Within HSE, an O vacancy near the interface of amorphous Al$_{2}$O$_{3}$ on the (001) surface of bixbyite In$_{2}$O$_{3}$ (interface 2, depth 1.9 Å into a-Al$_{2}$O$_{3}$, 3 aluminum neighbors) (remark: one site in one model; one charge is only metastable; a lower structure may be missing; this method missed its lab check) is found to have an ε(+2/+1) above E$_{V}$ of bixbyite In$_{2}$O$_{3}$ of 5.08 eV, a transition level below conduction band of bixbyite In2O3 (+2/+1) of -2.48 eV, an E(+2/+1) − E$_{V}$, with E$_{V}$ of amorphous Al$_{2}$O$_{3}$ of 4.70 eV, an E$_{CBM}$(a-Al$_{2}$O$_{3}$) − ε(+2/+1) of 0.74 eV, an ε(+2/0) above E$_{V}$ of bixbyite In$_{2}$O$_{3}$ of 4.45 eV and a transition level below conduction band of bixbyite In2O3 (+2/0) of -1.85 eV.